First-principles data

A neutral Mo vacancy in MoAlB MAB phase [Cmcm] (30-atom cell, from the pure elements) was studied in PET-OMat-S (machine-learned potential), where its formation energy E_f equals 2.45 eV.